Simulation summary

TaNaN₂ [No. 122], (110) surface plane, 11.3-Å-thick slab
functional: r2SCAN
surface energy: 2.0 J m-2

NaO [No. 64], (110) surface plane, 6.4-Å-thick slab
functional: r2SCAN
surface energy: 0.6 J m-2

Cr2HfVN4 [R3m], (11-20) surface, 7.6 Å film
functional: SOGGA
remark: doubtful: it includes the strain energy of another functional's geometry
surface energy: 2.5 J m-2

Sn₂Au [No. 15], (001) surface plane, 8.6-Å-thick slab
functional: HISS
remark: doubtful: it includes the strain energy of another functional's geometry
surface energy: 0.6 J m-2

SmKS₂ [No. 166], (112̄0) surface plane, 6.2-Å-thick slab
functional: MACE-MPA-0 (machine-learned potential)
surface energy: 0.7 J m-2

Ru [No. 166], (112̄0) surface plane, 5.4-Å-thick slab
functional: SG4
remark: doubtful: it includes the strain energy of another functional's geometry
surface energy: 3.7 J m-2

PdK₂S₂ [No. 36], (010) surface plane, 5.7-Å-thick slab
functional: PET-MAD-S 1.6 (machine-learned potential)
surface energy: 0.4 J m-2

Co₂Fe [No. 164], (101̄0) surface plane, 10.2-Å-thick slab
functional: PET-OMat-S (machine-learned potential)
surface energy: 2.4 J m-2

VHf₂C₃ [No. 139], (110) surface plane, 9.0-Å-thick slab
functional: HSE12s+SOC
remark: doubtful: it includes the strain energy of another functional's geometry
surface energy: 1.3 J m-2

GaIn₅Y₆ [No. 65], (010) surface plane, 15.6-Å-thick slab
functional: r2SCAN+D3(BJ)-ATM+SOC
remark: doubtful: it includes the strain energy of another functional's geometry
surface energy: 1.1 J m-2

Fe₂Si [No. 189], (101̄0) surface plane, 5.6-Å-thick slab
functional: r2SCAN
surface energy: 2.3 J m-2

Fe2Pt3Ni [P4/mmm], (110) surface, 7.6 Å film
functional: vdW-DF-C09
remark: doubtful: it includes the strain energy of another functional's geometry
surface energy: 2.9 J m-2

SrCoSeO6 [P312], (11-20) surface, 9.7 Å film
functional: PBEsol
remark: doubtful
surface energy: 0.8 J m-2

SnCaSr [No. 216], (110) surface plane, 10.9-Å-thick slab
functional: PET-OMAD-S (machine-learned potential)
surface energy: 0.5 J m-2

CuZrP2 [P4/nmm], (100) surface, 3.6 Å film
functional: r2SCAN
surface energy: 1.4 J m-2

L12 Pt₃Cr, (311) surface plane, 3.5-Å-thick slab
functional: PET-OMat-S (machine-learned potential)
surface energy: 2.1 J m-2

CrThS₃ [No. 62], (001) surface plane, 5.8-Å-thick slab
functional: SevenNet-0 (machine-learned potential)
remark: not the ground state
surface energy: 0.4 J m-2

In2Ge [Fm-3m], (110) surface, 7.2 Å film
functional: WC
remark: doubtful: it includes the strain energy of another functional's geometry
surface energy: 0.5 J m-2

Au₄NiY₅ [No. 123], (101) surface plane, 10.3-Å-thick slab
functional: PBEsol
surface energy: 1.3 J m-2

Rh₂DySi₂ [No. 139], (100) surface plane, 4.0-Å-thick slab
functional: PBEsol
surface energy: 2.1 J m-2

HgMg₂Se₃ [No. 9], (010) surface plane, 12.7-Å-thick slab
functional: MACE-MPA-0 (machine-learned potential)
surface energy: 0.3 J m-2

Ga₂AlLi₃O₆ [No. 8], (010) surface plane, 9.2-Å-thick slab
functional: LDA
remark: doubtful: it includes the strain energy of another functional's geometry
surface energy: 1.1 J m-2

CuCd₂P₂O₈ [No. 2], (001) surface plane, 19.5-Å-thick slab
functional: TM
remark: doubtful: it includes the strain energy of another functional's geometry
surface energy: 0.5 J m-2

HfWO4 [P4/nmm], (100) surface, 5.3 Å film
functional: PBEsol
remark: doubtful: the cells may differ in a second way, such as a distortion that only some of them made, so their differences needn't come from the stated change
surface energy: 1.8 J m-2

OsK₂RbO₄ [No. 119], (100) surface plane, 12.7-Å-thick slab
functional: HSE06
remark: doubtful: it includes the strain energy of another functional's geometry
surface energy: 0.3 J m-2

InAuTi₄C₂ [No. 187], (112̄0) surface plane, 4.6-Å-thick slab
functional: r2SCAN
surface energy: 2.2 J m-2

ZnCdMg₂Se₄ [No. 156], (112̄0) surface plane, 4.2-Å-thick slab
functional: PBEsol
surface energy: 0.3 J m-2

IrKF₆ [No. 166], (112̄0) surface plane, 3.8-Å-thick slab
functional: LDA
remark: doubtful: it includes the strain energy of another functional's geometry
surface energy: 0.2 J m-2

Mg4Pt2InAl [P-6m2], (11-20) surface, 6.7 Å film
functional: HSEsol
remark: doubtful: it includes the strain energy of another functional's geometry
surface energy: 1.2 J m-2

GaMg₂ [No. 189], (101̄0) surface plane, 14.0-Å-thick slab
functional: r2SCAN
surface energy: 0.7 J m-2

La2IrPd [P4/mmm], (110) surface, 5.0 Å film
functional: PBEsol
surface energy: 0.7 J m-2

GaP [No. 136], (100) surface plane, 13.3-Å-thick slab
functional: revTPSS
remark: doubtful: it includes the strain energy of another functional's geometry
surface energy: 0.5 J m-2
measured: GaP (F-43m): surface energy 2.6 J/m² (single crystal, (100) face, indentation bend fracture)